rMS-RPBEl run on LuVO3 [Pnma], (001) surface, 5.1 Å film finished: highest spin magnetic moment among all atomic sites = 1.809 μB